Simulation summary

r2SCAN+rVV10 gives the reaction Hf(OiPr)4 → C12H27HfO4* + H* (by C-H scission; Hf(OiPr)4 = tetraisopropoxohafnium) on bare Cu(111) (1.48 nm² cell) a Bader charge of the reacting Cu atom at the transition state of 0.07 e, a Bader charge of the reacting C atom at the transition state of 0.83 e and a Bader charge of the reacting H atom at the transition state of -0.26 e.